Computed values

At the binary-encounter-Bethe (BEB) theory on Hartree-Fock orbitals with an ωB97M-V threshold level, gaseous YMe2(OH) (name: hydroxodimethylyttrium) (remark: not checked against measurements; Hartree-Fock's electronic state may differ from DFT's) shows a k_ion (Maxwellian electrons, kBT = 2 eV) of 5.6e-16 m³/s, a k_ion (Maxwellian electrons, kBT = 3 eV) of 3.8e-15 m³/s, a k_ion (Maxwellian electrons, kBT = 5 eV) of 2.1e-14 m³/s and a k_ion (Maxwellian electrons, kBT = 10 eV) of 9.8e-14 m³/s.
At the binary-encounter-Bethe (BEB) theory on Hartree-Fock orbitals with an ωB97M-V threshold level, gaseous B(SH)3 (name: tris(sulfanyl)borane) (remark: not checked against measurements) shows a k_ion (Maxwellian electrons, kBT = 2 eV) of 4.4e-16 m³/s, a k_ion (Maxwellian electrons, kBT = 3 eV) of 3.5e-15 m³/s, a k_ion (Maxwellian electrons, kBT = 5 eV) of 2.1e-14 m³/s and a k_ion (Maxwellian electrons, kBT = 10 eV) of 1e-13 m³/s.
At the binary-encounter-Bethe (BEB) theory on Hartree-Fock orbitals with an ωB97M-V threshold level, gaseous TeOBr2 (name: dibromooxotellurium) (remark: not checked against measurements) shows a k_ion (Maxwellian electrons, kBT = 2 eV) of 2.8e-16 m³/s, a k_ion (Maxwellian electrons, kBT = 3 eV) of 2.5e-15 m³/s, a k_ion (Maxwellian electrons, kBT = 5 eV) of 1.7e-14 m³/s and a k_ion (Maxwellian electrons, kBT = 10 eV) of 9.1e-14 m³/s.
According to binary-encounter-Bethe (BEB) theory on Hartree-Fock orbitals with an ωB97M-V threshold, gaseous acac (name: the neutral radical of the acetylacetonato ligand) (remark: not checked against measurements) has a k_ion (Maxwellian electrons, kBT = 2 eV) of 1.3e-16 m³/s, a k_ion (Maxwellian electrons, kBT = 3 eV) of 1.3e-15 m³/s, a k_ion (Maxwellian electrons, kBT = 5 eV) of 1.1e-14 m³/s and a k_ion (Maxwellian electrons, kBT = 10 eV) of 7e-14 m³/s.
At the binary-encounter-Bethe (BEB) theory on Hartree-Fock orbitals with an ωB97M-V threshold level, gaseous CdBr2 (name: cadmium dibromide) (remark: not checked against measurements) shows a k_ion (Maxwellian electrons, kBT = 2 eV) of 3.7e-16 m³/s, a k_ion (Maxwellian electrons, kBT = 3 eV) of 3.1e-15 m³/s, a k_ion (Maxwellian electrons, kBT = 5 eV) of 2e-14 m³/s and a k_ion (Maxwellian electrons, kBT = 10 eV) of 9.4e-14 m³/s.
According to binary-encounter-Bethe (BEB) theory on Hartree-Fock orbitals with an ωB97M-V threshold, gaseous BF3(NCMe) (name: (acetonitrile)trifluoroboron) (remark: not checked against measurements; its ionization threshold is unsure) has a k_ion (Maxwellian electrons, kBT = 2 eV) of 3.4e-17 m³/s, a k_ion (Maxwellian electrons, kBT = 3 eV) of 5e-16 m³/s, a k_ion (Maxwellian electrons, kBT = 5 eV) of 5.4e-15 m³/s and a k_ion (Maxwellian electrons, kBT = 10 eV) of 4.2e-14 m³/s.
At the binary-encounter-Bethe (BEB) theory on Hartree-Fock orbitals with an ωB97M-V threshold level, gaseous CuHF (name: fluorohydridocopper) (remark: not checked against measurements; Hartree-Fock's electronic state may differ from DFT's) shows a k_ion (Maxwellian electrons, kBT = 2 eV) of 3.3e-17 m³/s, a k_ion (Maxwellian electrons, kBT = 3 eV) of 3.9e-16 m³/s, a k_ion (Maxwellian electrons, kBT = 5 eV) of 3.4e-15 m³/s and a k_ion (Maxwellian electrons, kBT = 10 eV) of 2.2e-14 m³/s.
According to binary-encounter-Bethe (BEB) theory on Hartree-Fock orbitals with an ωB97M-V threshold, gaseous InMe3(OH2) (name: aquatrimethylindium) (remark: not checked against measurements) has a k_ion (Maxwellian electrons, kBT = 2 eV) of 6.3e-16 m³/s, a k_ion (Maxwellian electrons, kBT = 3 eV) of 4.2e-15 m³/s, a k_ion (Maxwellian electrons, kBT = 5 eV) of 2.4e-14 m³/s and a k_ion (Maxwellian electrons, kBT = 10 eV) of 1.1e-13 m³/s.